{"compound": "chalcopyrite As₂GeMg", "method": "HSE", "calculated band gap [eV]": 1.54}
{"compound": "intermetallic TiNbAl₄", "space_group": "#216", "method": "MACE-MPA-0 (machine-learned potential)", "shear modulus (Hill average) [GPa]": 91.65, "Young's modulus (Hill average) [GPa]": 231.4, "elastic constant C11 [GPa]": 281.2, "elastic constant C12 [GPa]": 103.0, "elastic constant C44 [GPa]": 93.38, "Poisson's ratio (Hill average)": 0.263}
{"compound": "intermetallic BaZnGa₃", "space_group": "#107", "method": "HSE", "volume [Å³ per atom]": 22.5}
{"compound": "antiperovskite OSnSr₃", "method": "GGA-PBEsol", "longitudinal speed of sound in a polycrystal [km/s]": 4.501, "transverse speed of sound in a polycrystal [km/s]": 2.801, "elastic Debye temperature [K]": 308.8}